CsCu5O3 [P-3m1, trigonal]; r2SCAN+U+rVV10; ρ: 5.57 g/cm^3; energy above the lowest-energy combination of other phases: 38 meV per atom
Mg3RuIr6ZnP6 [R-3m, rhombohedral]; GGA-PBEsol; ρ: 10.92 g/cm^3; energy above the lowest-energy combination of other phases: 31 meV per atom; density of states at the Fermi level: 0.23 per eV per atom
Rb2MgZn2Si2H10 [P-1]; r²SCAN; ρ: 2.17 g/cm^3; energy above the lowest-energy combination of other phases: 58 meV per atom; E_coh per atom: 2.41 eV atom⁻¹
K3Au3Br8 [C2/c, monoclinic]; r2SCAN+rVV10; ρ: 5.29 g/cm^3; energy above the lowest-energy combination of other phases: 10 meV per atom; E_coh per atom: 2.83 eV atom⁻¹
ordered CaTe0.5Se0.5 [P-6m2, hexagonal]; r2SCAN+rVV10; ρ: 4.09 g/cm^3; E_coh per atom: 4.45 eV atom⁻¹
Al2CS [I-42d, tetragonal]; r2SCAN+rVV10; ρ: 2.69 g/cm^3; E_coh per atom: 5.29 eV atom⁻¹
DyCoSn [Pnma, orthorhombic]; r²SCAN; ρ: 9.03 g/cm^3; energy above the lowest-energy combination of other phases: 51 meV per atom; density of states at the Fermi level: 0.51 per eV per atom
pyrite-type MgO2; r²SCAN; ρ: 3.31 g/cm^3; E_coh per atom: 4.33 eV atom⁻¹; vs lab value: density 3.3 g/cm³, cohesive energy 303.6 kcal/mol (single crystal, atomization enthalpy at 298.15 K)
Sc5Ir4Ga [P4/m, tetragonal]; r²SCAN; ρ: 10.42 g/cm^3; energy above the lowest-energy combination of other phases: 1 meV per atom; E_coh per atom: 6.18 eV atom⁻¹; density of states at the Fermi level: 0.17 per eV per atom
Sc6Ti20WC26 [R-3m, rhombohedral]; r²SCAN; ρ: 4.99 g/cm^3; energy above the lowest-energy combination of other phases: 57 meV per atom; E_coh per atom: 6.94 eV atom⁻¹; density of states at the Fermi level: 0.20 per eV per atom
PtSb32O47 [P1]; r2SCANh; ρ: 5.81 g/cm^3
Ba7CuFe8As16O44 [Pm]; r2SCAN+U; ρ: 4.58 g/cm^3; energy above the lowest-energy combination of other phases: 17 meV per atom
KTi8Al2Bi2N3 [P4/mmm]; r²SCAN; ρ: 5.41 g/cm^3; energy above the lowest-energy combination of other phases: 84 meV per atom; E_coh per atom: 4.98 eV atom⁻¹; density of states at the Fermi level: 0.48 per eV per atom
CaPbS2 [P4/mmm, tetragonal]; r2SCAN+rVV10; ρ: 5.22 g/cm^3; energy above the lowest-energy combination of other phases: 21 meV per atom; E_coh per atom: 4.42 eV atom⁻¹
BaThO3 [Pnma, orthorhombic]; r²SCAN; ρ: 7.58 g/cm^3; energy above the lowest-energy combination of other phases: 10 meV per atom; E_coh per atom: 6.93 eV atom⁻¹; vs lab value: BaThO3 (phase not stated): density 7.66 g/cm³
CuCrO4 [Imma, orthorhombic]; r2SCAN+U; ρ: 4.13 g/cm^3; energy above the lowest-energy combination of other phases: 39 meV per atom
In8Ga6AlMoF32 [P1, triclinic]; r²SCAN; ρ: 4.86 g/cm^3; energy above the lowest-energy combination of other phases: 30 meV per atom; E_coh per atom: 4.14 eV atom⁻¹
Nb4S9 [P3m1, trigonal]; r2SCAN+rVV10; ρ: 3.67 g/cm^3; E_coh per atom: 5.25 eV atom⁻¹; density of states at the Fermi level: 0.628 per eV per atom
KBa5BiZn3Ge5O19(O2) [P21]; r²SCAN; ρ: 5.08 g/cm^3; energy above the lowest-energy combination of other phases: 60 meV per atom; E_coh per atom: 4.84 eV atom⁻¹
SrBi7V8O32 [P1, triclinic]; r²SCAN; ρ: 6.38 g/cm^3
Ra2CeOsO6 [P6_3/mmc, hexagonal]; r²SCAN; ρ: 9.09 g/cm^3; energy above the lowest-energy combination of other phases: 16 meV per atom; E_coh per atom: 5.86 eV atom⁻¹
Li4CdTe3 [C222_1, orthorhombic]; r2SCAN+rVV10; ρ: 4.20 g/cm^3; energy above the lowest-energy combination of other phases: 47 meV per atom; E_coh per atom: 2.88 eV atom⁻¹
ReAu11Bi6Sb12Te6 [P-3, trigonal]; r²SCAN; ρ: 10.18 g/cm^3; energy above the lowest-energy combination of other phases: 97 meV per atom; E_coh per atom: 2.87 eV atom⁻¹; density of states at the Fermi level: 0.37 per eV per atom
PbSc2O4 [Pnma, orthorhombic]; r²SCAN; ρ: 6.70 g/cm^3; energy above the lowest-energy combination of other phases: 79 meV per atom; E_coh per atom: 6.19 eV atom⁻¹